DFT results

HISS run on nitrogen substituting for oxygen in amorphous InGaZnO4 generated with a cooling rate of 3 K/ps, at an O site originally bonded to Zn at 1.97 Å, In at 2.10 Å, In at 2.27 Å, In at 2.45 Å (remark: a learned potential made the glass; not checked against measurements, and a related check on crystals missed; one site in one model) finished: reaction energy of filling the O vacancy (negative if favourable) (from ½N2, charge 0 when empty and -1 when filled, Fermi level at the conduction band minimum) = -0.26 eV, reaction energy of filling the O vacancy (negative if favourable) (from ½N2, charge +2 when empty and -1 when filled, Fermi level at the conduction band minimum) = -0.75 eV
ωB97X-D3(BJ) run on the product complex of the gas-phase protolysis MoH2Cp2 + N2H4 → MoH2(NH2NH)Cp + CpH, singlet finished: Mo-C distance (bond that the reaction breaks) = 2.30 Å, Mo-C Mayer bond order (bond that the reaction breaks) = 1.28, H-N distance (bond that the reaction breaks) = 2.57 Å, H-N Mayer bond order (bond that the reaction breaks) = 0.00, Mo-N distance (bond that the reaction forms) = 2.07 Å, Mo-N Mayer bond order (bond that the reaction forms) = 1.42